Task: estimate the r2SCAN+D3(BJ)-ATM result for AsP3O4F4 (No. 1).
Answer: formation enthalpy -1.9 eV per atom